DFT results

Task: estimate the r2SCAN result for a neutral Mo interstitial (Mo_i) in Ca6MoO8 (Fm-3m) (cell size N_atoms = 30).
Answer: density of states within about 0.4 eV of the Fermi level 0.038 states/eV per atom, spin polarisation near the Fermi level 44.12 %, net spin moment of the cell 4 μB and largest spin moment on one atom 1.864 μB